Computed values

formula; case; functional; remark; result
freestanding (100)-oriented ZrO2 thin film 6 cation layers thick, cut from the ferroelectric orthorhombic Pca2_1 phase; c as polar axis, peroxo groups on both surfaces from 1 additional O per 26 Å² on each; r2SCAN+rVV10; "not checked against measurements; it may have no barrier to the lower form; only metastable"; "cation interlayer relaxation Δd_1,2 vs. bulk (counted from the surface inward, top and bottom averaged) 0.2 %; cation interlayer relaxation Δd_2,3 vs. bulk (counted from the surface inward, top and bottom averaged) 0.7 %; cation interlayer relaxation Δd_3,4 vs. bulk (counted from the surface inward, top and bottom averaged) 0.5 %"
a free-standing (101) film of 4 cation layers cut from anatase (I41/amd) TiO2; bare; r2SCAN+rVV10; this method missed its lab check; "cation interlayer relaxation Δd_1,2 vs. bulk (counted from the surface inward, top and bottom averaged) 0.0 %; cation interlayer relaxation Δd_2,3 vs. bulk (counted from the surface inward, top and bottom averaged) -0.6 %"